orthorhombic CZGeS / r2SCAN+rVV10 / rigidity modulus 37 GPa / elastic modulus 97 GPa
tetragonal BaCdFSb (P4/nmm) / r2SCAN+rVV10 / rigidity modulus 24 GPa / elastic modulus 60 GPa
Pr2HoSi2 (P4/mbm) / DFT-r2SCAN / rigidity modulus 49 GPa / elastic modulus 120 GPa
MgZrBi (P4/nmm) / DFT-PBEsol / rigidity modulus 34 GPa / elastic modulus 87 GPa
orthorhombic Co4La3Si4 (Immm) / DFT-r2SCAN / rigidity modulus 43 GPa / elastic modulus 112 GPa
hexagonal Bi2In2Sr (P6_3/mmc) / DFT-PBEsol / rigidity modulus 18 GPa / elastic modulus 45 GPa
triclinic O13Sc2Se5 (P-1) / r2SCAN+rVV10 / rigidity modulus 29 GPa / elastic modulus 71 GPa
rhombohedral In6IrO12 (R-3) / DFT-r2SCAN / rigidity modulus 63 GPa / elastic modulus 169 GPa